Calculated properties

Formula  Symmetry  Theory  Remark  Energy of mixing from Ba3SnO and Ba3GeO in the Pm-3m structure [meV/atom]
ordered Ba₃Sn₀.₅Ge₀.₅O  Fm-3m, No. 225  DFT-r2SCAN  doubtful: the cell and its end members may not have kept one structure  2.793